{"formula": "amorphous phase of Zr2Al2O7", "case": "reaction Al-O + NH3 → Al-NH2 + H-O of one molecule with one Al-O bond, at one 1.79 Å bond picked for a low product, with the attacked Al bonded to 4 O, and the leaving O to 2 Al and 1 Zr at angles of 112° and 135° to the bond, at the transition state", "xc": "r²SCAN+rVV10", "remark": "a learned potential made the glass; other bonds change too; the attacked bond doesn't fully break", "r(Al_attacked–O_leaving) [Å]": 1.88, "separation between the Al under attack and the incoming molecule's N [Å]": 2.57, "distance between the N of the molecule and the transferred H [Å]": 1.50, "distance d(O–H) between the leaving and transferred atoms [Å]": 1.05}
{"formula": "amorphous MgAl2O4", "case": "reaction Al-O + H2O → Al-OH + H-O of one molecule with one Al-O bond, at one 1.84 Å bond picked for a low transition state, with the attacked Al bonded to 5 O, and the leaving O to 2 Al and 1 Mg at angles of 94° and 141° to the bond, in the product", "xc": "r²SCAN+rVV10", "remark": "a learned potential made the glass; other bonds change too", "r(Al_attacked–O_leaving) [Å]": 2.40, "separation between the Al under attack and the incoming molecule's O [Å]": 1.79, "distance between the O of the molecule and the transferred H [Å]": 3.75, "distance d(O–H) between the leaving and transferred atoms [Å]": 0.99}
{"formula": "amorphous phase of Al2O3", "case": "reaction Al-O + H2 → Al-H + H-O of one molecule with one Al-O bond, at one 1.83 Å bond picked for a low transition state and for a low product, with the attacked Al bonded to 5 O, and the leaving O to 3 Al at angles of 118° and 148° to the bond, in the product", "xc": "r²SCAN+rVV10", "remark": "a learned potential made the glass; other bonds change too", "r(Al_attacked–O_leaving) [Å]": 3.16, "Al(attacked)–H(attacking, from the molecule) distance [Å]": 1.62, "r(attacking H···transferred H) [Å]": 1.51, "distance d(O–H) between the leaving and transferred atoms [Å]": 1.00}
{"formula": "amorphous phase of Al2SiO5", "case": "reaction Al-O + HF → Al-F + H-O of one molecule with one Al-O bond, at one 1.72 Å bond picked for a low transition state, with the attacked Al bonded to 4 O, and the leaving O to 1 Si and 1 Al at an angle of 156° to the bond, in the product", "xc": "r²SCAN+rVV10", "remark": "a learned potential made the glass; other bonds change too; the molecule splits at another bond first; the attacked bond doesn't fully break", "r(Al_attacked–O_leaving) [Å]": 1.90, "separation between the Al under attack and the incoming molecule's F [Å]": 1.84, "distance between the F of the molecule and the transferred H [Å]": 2.53, "distance d(O–H) between the leaving and transferred atoms [Å]": 1.05}
{"formula": "amorphous phase of HfAl2O5", "case": "reaction Al-O + NH3 → Al-NH2 + H-O of one molecule with one Al-O bond, at one 1.79 Å bond picked as typical, with the attacked Al bonded to 4 O, and the leaving O to 1 Al and 2 Hf at angles of 120° and 128° to the bond, at the transition state", "xc": "r²SCAN+rVV10", "remark": "a learned potential made the glass; other bonds change too; the attacked bond doesn't fully break; a higher saddle may lie on the way", "r(Al_attacked–O_leaving) [Å]": 1.95, "separation between the Al under attack and the incoming molecule's N [Å]": 2.09, "distance between the N of the molecule and the transferred H [Å]": 1.64, "distance d(O–H) between the leaving and transferred atoms [Å]": 1.00}